GGA-PBEsol gives Li3Au3Sn2 [P-4m2] a theoretical density of 10.18 g/cm3 and a total DOS at the Fermi energy of 0.25 per eV per atom.
HSE predicts that KPaF6 [R-3] has a computed band gap of 6.69 eV.
HSE gives RbSn2F5 [I4/mmm] a computed smallest direct gap of 4.22 eV.
crystal optics for second-harmonic generation (r2SCAN+rVV10's bands, shifted to HSE06's gap) predicts that ScAlN2 [P3m1] (wavelength: 1064) has a walk-off angle ρ for the best phase-matched direction at 1064 nm of 4.0 deg, a birefringence Δn at 1064 nm of 0.151 and a shortest wavelength generated by phase-matched frequency doubling of 374 nm.
r²SCAN gives NdPaO4 [P4/mmm] a static dielectric constant κ of 25.7.
r2SCAN+rVV10 gives K2CuSb [Cmcm] a lowest zone-centre optical mode frequency of -15 1/cm and a top of the phonon spectrum at Γ with the LO–TO correction applied of 253 1/cm.
G0W0@r2SCAN (with r2SCAN's spin-orbit coupling added) gives HgCrO4 [Pmn2_1] a computed smallest direct gap from G0W0 with spin-orbit coupling of 3.76 eV and a computed direct QP gap minus fundamental QP gap (G_0W_0, SOC included) of 0.18 eV.
r²SCAN predicts that CaOs2P2 [I4/mmm] has a theoretical density of 9.88 g/cm3, an atomization energy per atom of 5.73 eV/atom and a total DOS at the Fermi energy of 0.256 per eV per atom.
r²SCAN gives Cs2Sn2O3 [P2_1] a theoretical density of 4.96 g/cm3, a formation energy ΔEcp relative to the most competing phases of 39 meV per atom and an atomization energy per atom of 3.88 eV/atom. Experiment gives Cs2Sn2O3 (orthorhombic, Pnma) a density of 4.84 g/cm³.
r²SCAN predicts that ZrPb [P4/mmm] has an atomic volume of 23.7 Å³/atom.
r2SCAN+rVV10 predicts that Ti2O3 [Cmcm] has a magnetic moment per atom of 0.00 μB/atom.
r2SCAN+U gives SrNiCo2O6 [P-31m] a theoretical density of 4.98 g/cm3 and a formation energy ΔEcp relative to the most competing phases of 13 meV per atom.